| Formula | Symmetry | Method | Surface energy σ [J/m^2] |
|---|---|---|---|
| (131)-oriented orthorhombic La4Ni3O10 surface | Cmce | DFT-r2SCAN | 1.32 |